Calculated properties

Within RPBE//r²SCAN+rVV10, the reaction Sn-O-H* + TiCl4 → Sn-O-TiCl3* + HCl (next cycle's ligand exchange; following O-H* + SnCl4 → O-SnCl3* + HCl and then O-SnCl3* + H2O → O-SnCl2(OH)* + HCl and then O-SnCl2(OH)* + H2O → O-SnCl(OH)2* + HCl and then O-SnCl(OH)2* + H2O → O-Sn(OH)3* + HCl; the grafted Sn is bonded to one O and one OH of the surface) on α-cristobalite SiO2(101) with a single-silanol surface concentration of 4.9 × 10¹⁴ cm⁻² (simulation cell of area 1.63 nm²) (remark: r2SCAN+rVV10 missed its lab check on barriers; a lower path may exist; the starting surface has a lower form) is found to have a barrier height ΔE‡ referenced to the adsorbed reactant state of 0.70 eV, a saddle-point energy relative to the reactant asymptote of 0.47 eV, a ΔE‡_rev (adsorbed products → TS) of 0.28 eV and an overall barrier Eb (biggest climb from any state to a downstream state, up to and including desorption) of 0.70 eV.